LAK on r2SCAN geometries gives an In atom (neighbours O at 2.10, 2.11, 2.13, 2.17 and 2.21 Å; nearest metal Zn at 3.16 Å; 5.15 Å from the defect) at an O vacancy holding one H (charge 0; as H on metal; the missing O was bonded to 1 In, 1 Ga and 1 Zn; nearest metals In at 1.9 Å, Zn at 2.0 Å, Ga at 2.3 Å, In at 2.8 Å and In at 3.5 Å) in am-InGaZnO4 (remark: a learned potential made the glass; it may ionize in a larger cell; this form is never the stable one in HSE06) a net s spin on the atom (in its PAW sphere) of 0.006 electrons, a net p spin on the atom (in its PAW sphere) of 0.001 electrons and a net d spin on the atom (in its PAW sphere) of 0.001 electrons.